Computed values

Al4As3Sb (Cm) by SevenNet-0+D3(BJ) (machine-learned potential) (remark: without LO-TO splitting) → ω_max(Γ) 328 cm⁻¹
α-tungsten(VI) oxide (P4/ncc) by revTPSS (remark: doubtful) → directionally averaged hole effective mass (harmonic mean) 1.784 m₀
Sr2ScS3F (I4mm) by PBE → length of lattice vector a 5.004 Å, c-axis length 13.78 Å, ρ_calc 3.228 g/cc, average distance from each atom to its closest neighbor 2.452 Å, minimum first-shell coordination distance d_min of F 2.212 Å, maximum first-shell bond length around fluorine 2.432 Å
CdMg3SSe3 (R3m) by PBEsol → conduction-band effective mass 0.18 m₀
TiFeCoNi (Pmm2) by MACE-MPA-0 (machine-learned potential) (remark: without LO-TO splitting) → ω_max(Γ) 266 cm⁻¹
wurtzite gallium phosphide (P6_3mc) by GFN1-xTB (tight binding) → elastic modulus C44 31.02 GPa, νH 0.266, Vickers hardness (empirical model) 5.786 GPa, longitudinal wave speed cL in a polycrystal 5.692 km s⁻¹, speed of sound (shear waves, polycrystal) 3.215 km s⁻¹, ΘD (elastic) 376.8 K; vs measured: GaP (F-43m): Poisson's ratio = 0.31 (single crystal), longitudinal speed of sound = 6.32 km/s (298 K), transverse speed of sound = 3.75 km/s; GaP (zinc-blende, F-43m): Knoop hardness = 950 kgf/mm²; GaP (zincblende, F-43m): Debye temperature = 445 K
Cd2SeSO8 (Pm) by HSE06@PBE → calculated bandgap 4.03 eV
ScInAlN3 (Cm), -2.4% equibiaxial strain in (001) by PET-MAD-S 1.6+D3(BJ) (machine-learned potential) → V/N 10.4 Å^3/atom